At the PBEsol on HSE06 geometries level, an O vacancy next to a substitutional Nb impurity at the Zr site (VO–NbZr) in monoclinic zirconia (charge +2, spin 1/2, on the O site with 3 Zr at a mean 2.09 Å, about C1 symmetry, nucleus: O with 1 Nb at 1.93 Å and 2 Zr at 2.18 to 2.24 Å, 1.93 Å from the atom with the most spin) (remark: the sign means little, as η is near 1) shows a ¹⁷O quadrupole coupling constant of 1.52 MHz.
At the DD-PBE0 on HSE06 geometries level, a substitutional N impurity at the O site next to a substitutional N impurity at the O site (NO–NO) in HZO (HfZrO$_4$) in Pc, No. 7 (polar orthorhombic phase, Hf and Zr in alternate (001) planes, charge +3, spin 1/2, on the O site with 2 Hf and 1 Zr at a mean 2.11 Å and the O site with 2 Hf and 2 Zr at a mean 2.19 Å, about C1 symmetry, nucleus: O with 2 Zr at 1.97 to 2.15 Å and 1 Hf at 2.09 Å, 3.07 Å from the atom with the most spin) (remark: the sign means little, as η is near 1) shows a ¹⁷O quadrupole coupling constant of 1.05 MHz.
At the r²SCAN on HSE06 geometries level, a substitutional Si impurity at the Al site next to a substitutional Hf impurity at the Al site (SiAl–HfAl) in alpha-alumina (charge +1, spin 1/2, about C3 symmetry, nucleus: O with 4 Al at 1.86 to 1.98 Å, 4.95 Å from the atom with the most spin, mean of 3 alike) (remark: this charge is never the stable one) shows a ¹⁷O quadrupole coupling constant of 2.83 MHz and a site spin magnetisation (Voronoi-cell integration) of 0.004 electrons.
At the r²SCAN on HSE06 geometries level, H at an interstitial site next to a substitutional B impurity at the Si site ($\mathrm{H_{i}}$–$\mathrm{B_{Si}}$) in hafnon (hafnium silicate) (charge +1, spin 1/2, about C1 symmetry, nucleus: O with 1 B at 1.42 Å and 2 Hf at 2.15 to 2.22 Å, 2.49 Å from the atom with the most spin) shows a ¹⁷O quadrupole coupling constant of -3.63 MHz and a site spin magnetisation (Voronoi-cell integration) of 0.061 electrons.
At the DD-PBE0 on HSE06 geometries level, a substitutional Ir impurity at the Ti site (IrTi) in rutile titanium dioxide (charge +1, spin 1, about D2h symmetry, nucleus: O with 3 Ti at 1.94 to 1.98 Å, 4.57 Å from the atom with the most spin, mean of 8 alike) (remark: the sign means little, as η is near 1) shows a ¹⁷O quadrupole coupling constant of 1.32 MHz.
According to r²SCAN on HSE06 geometries, a substitutional N impurity at the O site next to a substitutional Mg impurity at the In site (NO–MgIn) in c-indium oxide (charge +2, spin 1, on the In site with 6 O at a mean 2.19 Å, about C1 symmetry, nucleus: O with 1 N at 1.26 Å and 1 Mg at 2.16 Å, 1.26 Å from the atom with the most spin) has a ¹⁷O quadrupole coupling constant of -7.61 MHz and a site spin magnetisation (Voronoi-cell integration) of 0.558 electrons.
At the r²SCAN on HSE06 geometries level, a substitutional Si impurity at the Hf site next to a substitutional Mg impurity at the Hf site (SiHf–MgHf) in monoclinic hafnium oxide (charge -1, spin 1/2, about C1 symmetry, nucleus: O with 1 Si at 1.72 Å and 1 Hf at 2.20 Å, with the most spin) (remark: this charge is never the stable one) shows a ¹⁷O quadrupole coupling constant of 7.81 MHz and a site spin magnetisation (Voronoi-cell integration) of 0.511 electrons.
According to r²SCAN on HSE06 geometries, a substitutional Pt impurity at the Ti site (PtTi) in antiferrodistortive strontium titanate (charge -1, spin 1/2, about C1 symmetry, nucleus: O with 1 Ti at 1.92 Å, 1 Pt at 2.00 Å and 4 Sr at 2.63 to 2.90 Å, 2.0 Å from the atom with the most spin) (remark: some of the distortion may be the host's own) has a ¹⁷O quadrupole coupling constant of -5.85 MHz and a site spin magnetisation (Voronoi-cell integration) of 0.012 electrons.
At the r²SCAN on HSE06 geometries level, P on Si's site next to S on O's site in α-quartz SiO2 in P3221 (charge 0, spin 1/2, about C1 symmetry, nucleus: O with 2 Si at 1.61 Å, 4.81 Å from the atom with the most spin) (remark: this charge is never the stable one) shows a ¹⁷O quadrupole coupling constant of -5.41 MHz and a site spin magnetisation (Voronoi-cell integration) of 0.017 electrons.
According to r²SCAN on HSE06 geometries, Li on Ga's site next to interstitial H in β-Ga2O3 in C2/m (charge 0, spin 1/2, on the Ga site with 4 O at a mean 1.84 Å, about C1 symmetry, nucleus: O with 3 Ga at 1.85 to 2.00 Å, 2.5 Å from the atom with the most spin) has a ¹⁷O quadrupole coupling constant of 2.55 MHz and a site spin magnetisation (Voronoi-cell integration) of 0.170 electrons.
At the r²SCAN on HSE06 geometries level, As on Ge's site next to a vacancy of Ge in rutile GeO2 in P42/mnm (charge -2, spin 1/2, about C1 symmetry, nucleus: O with 2 Ge at 1.91 to 1.92 Å, with the most spin) shows a ¹⁷O quadrupole coupling constant of -11.3 MHz and a site spin magnetisation (Voronoi-cell integration) of 0.793 electrons.
At the r²SCAN on HSE06 geometries level, Al on Mg's site next to a vacancy of Mg in MgO in Fm-3m (charge +1, spin 1, about C2v symmetry, nucleus: O with 5 Mg at 2.02 to 2.06 Å, 3.05 Å from the atom with the most spin, mean of 2 alike) shows a ¹⁷O quadrupole coupling constant of -0.66 MHz and a site spin magnetisation (Voronoi-cell integration) of 0.099 electrons.
According to r²SCAN on HSE06 geometries, a substitutional P impurity at the Si site next to a substitutional C impurity at the N site (PSi–CN) in sinoite (disilicon dinitride oxide) (charge -1, spin 1/2, about C1 symmetry, nucleus: O with 1 Si at 1.63 Å and 1 P at 1.74 Å, 1.74 Å from the atom with the most spin) (remark: this charge is never the stable one) has a ¹⁷O quadrupole coupling constant of -5.09 MHz and a site spin magnetisation (Voronoi-cell integration) of 0.164 electrons.
According to r²SCAN on HSE06 geometries, interstitial O next to a substitutional Ge impurity at the La site ($\mathrm{O_{i}}$–$\mathrm{Ge_{La}}$) in hexagonal lanthanum oxide (charge +2, spin 1/2, about C1 symmetry, nucleus: O with 1 O at 1.32 Å and 3 La at 2.58 to 3.27 Å, part of the defect and with the most spin) has a ¹⁷O quadrupole coupling constant of 15.8 MHz and a site spin magnetisation (Voronoi-cell integration) of 0.497 electrons.
At the PBEsol on HSE06 geometries level, a substitutional N impurity at the O site next to a substitutional N impurity at the O site (NO–NO) in cubic yttrium oxide (charge +2, spin 1, about C2 symmetry, nucleus: O with 4 Y at 2.22 to 2.35 Å, 3.03 Å from the atom with the most spin, mean of 2 alike) (remark: the sign means little, as η is near 1) shows a ¹⁷O quadrupole coupling constant of 0.50 MHz.
According to HSE06, a Zr vacancy next to a substitutional F impurity at the O site (VZr–FO) in zircon (ZrSiO$_4$) (charge 0, spin 1/2, about C1 symmetry, nucleus: O with 1 Si at 1.61 Å and 2 Zr at 2.15 to 2.28 Å, 2.72 Å from the atom with the most spin) (remark: this charge is never the stable one; the sign means little, as η is near 1) has a ¹⁷O quadrupole coupling constant of -2.70 MHz and a nuclear quadrupole coupling asymmetry η of 0.90.
At the HSE06 level, N at an interstitial site ($\mathrm{N_{i}}$) in monoclinic IGZO (InGaZnO$_4$) in P2/m, No. 10 (Ga and Zn ordered in rows, charge 0, spin 1/2, about Cs symmetry, nucleus: O with 1 N at 1.34 Å and 2 In at 2.15 Å, 1.34 Å from the atom with the most spin) (remark: the sign means little, as η is near 1) shows a ¹⁷O quadrupole coupling constant of 10.7 MHz and a nuclear quadrupole coupling asymmetry η of 0.97.